Within AMSET without the carriers' screening of phonons (r2SCAN's bands fitted to HSE06's, with spin-orbit coupling), MgHgSeS (P3m1) (temperature: 900, bands: hse06, carriers: electrons, doping: 19) is found to have an AMSET-predicted Seebeck coefficient α at 900 K for 10¹⁹ cm⁻³ electron doping of -208 μV K⁻¹, a (S²σ)_max (n-type, T = 900 K, AMSET) of 3.3 μW/(cm K²), a peak n-type thermoelectric power factor S²σ at 900 K along the most favorable axis, from AMSET of 3.5 μW/(cm K²), an AMSET peak σS² along the most favourable axis divided by σS² along the least favourable axis at equal n-type doping and 900 K of 1.2 and a peak dimensionless figure of merit for electron carriers at 900 K with an assumed phonon thermal conductivity κ_ph of 0.24. Within AMSET, without screening, in r2SCAN with spin-orbit coupling, chalcopyrite copper aluminium ditelluride (temperature: 900, carriers: electrons, doping: 19) is found to have an AMSET-predicted Seebeck coefficient α at 900 K for 10¹⁹ cm⁻³ electron doping of -493 μV K⁻¹.